| Crystal | Symmetry | Method | Result |
|---|---|---|---|
| Pt5Al6 | Immm | PBEsol | V/N 15.0 Å³/atom |
| alpha′-Ag3In | Pm-3m | SCAN | calculated band gap 0.00 eV |